Calculated properties

Pt1 Rh1 Sc1 Zn1 [F-43m, no. 216] | DFT (PBEsol) | formation energy: -0.87 eV per atom
PtRh4Ti5 [P4/mmm] | r2SCAN+rVV10 | volume: 14.8 Å³ per atom